Computed values

bare (111)-oriented copper surface, ordered monolayer of the phosphonic acid C12H27O3P (R-PO(OH)2 → RPO3* + H2, R = dodecyl), 4.55 molecules per nm², 1 per cell by optB88-vdW on rev-vdW-DF2 geometries (remark: not checked against measurements) -> SAM formation energy per molecule vs the unfunctionalized surface and gas-phase precursor (negative if exothermic) -2.16 eV
GaRhLi$_2$ (space group #216), (001) top surface, current in that plane and perpendicular to [110], single crystal with fully diffuse surfaces by r²SCAN + a Boltzmann size-effect model (remark: not checked against measurements; its bulk resistivity comes from a calculation that missed its lab check) -> ρ(295 K) of a square wire, w = h = 5 nm 25.4 μΩ·cm, ρ(295 K) of a square wire, w = h = 10 nm 16.7 μΩ·cm, ρ(295 K) of a square wire, w = h = 20 nm 12.3 μΩ·cm